DFT results

amorphous mixed oxide of indium, gallium and zinc in the atomic proportions 5:1:3, In atom (bonded to 6 O; 3.37 Å from the defect) at interstitial H (charge +1; as a hydroxyl; nearest metals In at 2.3 Å, In at 2.5 Å, In at 2.6 Å, Ga at 2.6 Å and In at 3.2 Å)
functional: LAK on r²SCAN geometries
remark: such values missed their lab check, which had only other elements; a learned potential made the glass
quadrupole coupling constant C_Q of ¹¹⁵In: 162 MHz

otherwise H-terminated Si(001)-2×1, band of the Ge-Si stretch of SiH3 bonded to Ge (one mode per cell) at the reacting site after the step SiH3CH3(g) → SiH3* + CH3* (at the two atoms of one dimer (bare Ge and bare Ge)), 2.4 nm² cell
functional: rev-vdW-DF2
remark: not checked against measurements; the product may have lower forms
infrared intensity I_⊥ (per cell, field perpendicular to the surface plane): 0.0 km/mol

Si(001)-(2×1)-Cl surface, reaction SiH3(g) + Cl* → SiH3Cl(g) (abstraction by a radical) at a surface Ge atom next to Si, 2.36 nm² cell
functional: r²SCAN+rVV10
remark: not checked against measurements
reaction energy from separated reactants to separated products: -1.01 eV
reaction energy from separated reactants to adsorbed products, before desorption: -1.26 eV
desorption energy E_des (gaseous product): 0.25 eV

Pt(111)-supported Ag4 cluster, unreacted with the surface
functional: r²SCAN+rVV10
remark: this method missed its lab check; the program warned about an electronic state
energy of the heaped or upright form less the flat-lying form: 0.80 eV

wurtzite zinc oxide (P63mc), defect pair of O-site N and a Zn vacancy (N_O–V_Zn), charge -2, spin 1/2, about Cs symmetry, nucleus: Zn with 1 N at 1.91 Å and 3 O at 1.96 to 2.03 Å, 1.91 Å from the atom with the most spin
functional: DD-PBE0 on HSE06 geometries
⁶⁷Zn quadrupolar coupling constant C_Q: -23.9 MHz
spin density integrated over the atom's Voronoi cell: 0.015 electrons

CH3C(CH3)C(CH3)CH3* on Ru(0001)
functional: RPBE//rev-vdW-DF2
remark: the same calculation in rev-vdW-DF2 missed its lab check
E_ad (negative = bound): 0.68 eV
formation energy with CH4(g) and H2(g) as reference states: 5.91 eV

an isolated pair of neutral Y and Pb atoms, lowest electronic state found, spin-unrestricted
functional: scalar-relativistic PBE0
remark: unlike r2SCAN's
number of spin-up minus spin-down electrons with the atoms 2.6 Å apart: 3

gas-phase ion-pair formation e⁻ + BCl2(acac) → BCl2⁺ + acac⁻ + e⁻, acac: acetylacetonato
functional: r²SCAN-D4//ωB97X-D3(BJ)
remark: not checked against measurements
reaction threshold energy from thermochemistry at 0 K: 10.26 eV

CO2 (one molecule) on hexagonal bilayer SiO2 (free-standing, no defects), in its well within the opening
functional: HSE06-D3(BJ) on r²SCAN+rVV10 geometries
computed gap between the highest occupied and lowest unoccupied states at Γ for a sheet supercell of 84 atoms: 7.39 eV

bare copper(111), reaction Si(nPr)(OMe)3 → C6H15O3Si* + H* (by C-H scission; Si(nPr)(OMe)3 = trimethoxy(propyl)silane), 1.48 nm² cell
functional: optB88-vdW//r²SCAN+rVV10
remark: not checked against measurements
reaction energy with the products still adsorbed and the surface annealed, referenced to the separated reactants: -0.22 eV

clean (010)-oriented NiSi surface (Pnma convention, b shorter than a and c), Cr atom (in C5CrO5; bonded to 5 C, and to Si and Ni of the surface) of reacted Cr(CO)6 (split into C5CrO5 (on Ni and Si) and CO (on Ni)), coverage 0.89 per nm²
functional: r²SCAN on r²SCAN+rVV10 geometries
remark: the thin slab distorts; the surface is metastable, as it has a lower form; other products may be lower
Bader charge on Cr in the ground state: 1.11 e
Bader charge on Cr in the core-hole state, including the charge of the hole: 0.85 e
increase in the adsorbate's Bader electron population with the core hole (an overestimate of the charge transfer): 0.88

molybdenum (Mo) (Im-3m), freestanding 0.22 nm (110) film, 1 atomic layer, 300 K, current along [001]
functional: PBEsol + non-self-consistent spin-orbit coupling on rescaled r²SCAN geometries
remark: not checked against measurements; the relaxation wasn't fully converged; functionals differ widely on its moments
ballistic Landauer conductance per width: 10.9 G₀/nm
area-normalized ballistic conductance: 3.82 ×10¹⁵ S/m²
ballistic conductance per area normalized to the bulk value: 2.95
conductivity relative to bulk at the same constant relaxation time: 2.31

oxygen interstitial (O_i) in amorphous In-Ga oxide with In:Ga = 1:5, at a site where it rests at charge 0 as a peroxide ion, with O bonded to Ga at 1.96 Å, Ga at 1.98 Å, and O bonded to In at 2.06 Å, In at 2.26 Å, Fermi level at the conduction band minimum, against ½O2
functional: HSE06
remark: a learned potential made the glass; not checked against measurements, and a related check on crystals missed; a single hole may be bound too weakly; one site in one model
E_f (q = -1): 0.13 eV

transition state of the gas-phase reaction CoCp(CO)2 + SiH(NH2)3 → CoH(CO)2 + Si(NH2)3(cyclo[CHCHCHCHCH]), triplet path; second reactant: a molecular model of a hydride on nitride; surface modeled: silicon nitride
functional: ωB97X-D3(BJ)
remark: another of the model's groups binds in the highest saddle, which may lie too low
magnitude of the imaginary wavenumber: 55 cm⁻¹
Co···N separation in the additional bonding contact between the reactants: 2.14 Å
Mayer bond order of the additional Co–N bond between the two reactants: 0.36
Co···Si separation in the additional bonding contact between the reactants: 2.58 Å
Mayer bond order of the additional Co–Si bond between the two reactants: 0.24
C···Si separation in the additional bonding contact between the reactants: 2.68 Å

amorphous Al2O3 surface bearing 7.2 OH groups per nm², reaction O-H* + SiH3Cl → O-SiH3* + HCl, 1.11 nm² cell, gas at 10 Pa
functional: transition-state theory on HSE06-D3(BJ)//r²SCAN+rVV10
remark: r2SCAN+rVV10 missed its lab check on sticking probabilities; a higher saddle may lie on the way; one patch of a glass that a learned potential made; other bonds change too; the saddle may be that of another motion; the slab has a lower form
lg(k_rev/s⁻¹), T = 250 °C: 7.0
log10 of the reactive sticking probability at 250 °C: -1.5

the gas-phase reaction MgCpF → MgCp + F
functional: a collision-limit estimate on r²SCAN-D4//PBE0-D3(BJ)
remark: not checked against measurements
upper-limit estimate of log10(k_∞ / s⁻¹) at T = 200 °C: -47.1
upper-limit estimate of log10(k_∞ / s⁻¹) at T = 300 °C: -36.0
upper-limit estimate of log10(k_∞ / s⁻¹) at T = 400 °C: -28.1